Q: What does r²SCAN+SOC give for ordered Ta₀.₅Nb₀.₅ (P4/nmm)?
A: The volume is 18.0 Å³/atom.

Q: What does HSE12s give for Mn₃Co₃Ni₂ (Immm)?
A: The calculated band gap is 0.00 eV.

Task: estimate the DFT-PBEsol result for Pd₈Sn₃Pb (Pm).
Answer: density of states within about 0.4 eV of the Fermi level 0.373 states/eV per atom

Q: What does DFT-PBEsol give for ordered Mg₀.₂₅Zn₀.₇₅Se₀.₂₅Te₀.₇₅ (P3m1) (remark: without LO-TO splitting)?
A: The highest zone-center phonon is 292 cm-1.

Task: estimate the DFT-r2SCAN result for RhCu₆Pt (P6̄m2).
Answer: elastic constant C33 301.4 GPa, elastic constant C44 40.08 GPa, Poisson's ratio (Hill average) 0.395, longitudinal speed of sound in a polycrystal 4.614 km/s, transverse speed of sound in a polycrystal 1.926 km/s and elastic Debye temperature 280.8 K

Task: estimate the DFT (LDA) result for BaMnAs (P4/nmm) (remark: doubtful: it includes the strain energy of another functional's geometry).
Answer: formation energy -0.51 eV/atom

Task: estimate the DFT-PBEsol result for Co₃Au₃Sn₂ (Pm) (+2% [010] uniaxial strain).
Answer: magnetic moment 0.00 μB/atom

Task: estimate the PET-OMat-S (machine-learned potential) result for RuCu3Ni5 (I-4m2).
Answer: formation energy 0.62 eV/atom